We ran r²SCAN on tetragonal BiNi<sub>2</sub>Y<sub>5</sub> in I4/mcm (element: F) and found that its average binding energy E<sub>b</sub> of F in the voids of the host lattice is 5.79 eV/atom, its relative volume change on filling with fluorine is 2.9 %, its fluorine uptake in atoms per formula unit is 1, its ΔE vs. competing phases (F-filled host) is 34 meV/atom and its avg. E<sub>bind</sub> of F inserted into the host is 5.79 eV.
We ran r²SCAN+U on Ruddlesden-Popper Sr3Fe2O6 in I4/mmm (element: F) and found that its average binding energy E<sub>b</sub> of F in the voids of the host lattice is 3.26 eV/atom, its relative volume change on filling with fluorine is 1.0 %, its ΔE vs. competing phases (F-filled host) is 32 meV/atom, its absolute value of the volume change per inserted fluorine atom is 1.6 Å^3 and its avg. E<sub>bind</sub> of F inserted into the host is 3.26 eV.